1. U3Ni3Bi4 [I-43d, No. 220]: r²SCAN ΔEf -0.4 eV/atom
2. Ge [P43212, No. 96]: r²SCAN ΔEf 0.2 eV/atom
3. Ra2NiRhO6 [Fm-3m]: r2SCAN+U ΔEf -1.8 eV/atom
4. KAg4F4 [C2/m], no spin: r²SCAN ΔEf -1.4 eV/atom
5. Tl3CdSbO4 [P-1, No. 2]: r2SCAN+rVV10 ΔEf -0.9 eV/atom
6. TiMnGe [P-62m]: r²SCAN ΔEf -0.6 eV/atom
7. Ag2SrSiS4 [I-42m]: r²SCAN ΔEf -1.0 eV/atom
8. Li4TiS4 [I-42m]: r²SCAN ΔEf -1.5 eV/atom
9. KMnHCl2 [P4/mmm, No. 123]: r2SCAN+U+rVV10 ΔEf -1.4 eV/atom
10. IrSeI [Pnma, No. 62], ISPIN = 1: optB86b-vdW ΔEf -0.1 eV/atom
11. CrMnFe4As2 [Amm2, No. 38]: r²SCAN ΔEf -0.2 eV/atom
12. goethite (FeO(OH)) [Pnma, No. 62]: r2SCAN+rVV10 ΔEf -1.5 eV/atom [measured: formation enthalpy -559.3 kJ/mol (goethite (α), 298 K)]
13. CaZnAs2 [Imm2, No. 44]: r2SCAN+rVV10 ΔEf -0.8 eV/atom
14. Mn3TeO6 [R-3, No. 148]: r2SCAN+U+rVV10 ΔEf -1.8 eV/atom
15. CsLuO2 [P4/nmm, No. 129]: r2SCANh ΔEf -2.8 eV/atom
16. LiLuO2 [P2/m, No. 10]: HSE ΔEf -2.9 eV/atom
17. IrSbP [P21/c]: r²SCAN ΔEf -0.6 eV/atom
18. Na2GeN2 [I-42d]: HSE ΔEf -0.1 eV/atom
19. Tl4HfS4 [Cc, No. 9]: GGA-PBE ΔEf -0.8 eV/atom
20. RbPd3S2 [C2/m, No. 12]: r2SCAN+rVV10 ΔEf -0.5 eV/atom
21. MgVCo2 [Fm-3m, No. 225]: r²SCAN ΔEf 0.0 eV/atom
22. NiMnI4 [R-3m, No. 166]: r2SCAN+rVV10 ΔEf -0.6 eV/atom
23. HgAl2PoTe3 [Cm, No. 8]: r2SCAN+rVV10 ΔEf -0.4 eV/atom
24. TlCuO [P4/nmm, No. 129]: r2SCAN+rVV10 ΔEf -0.5 eV/atom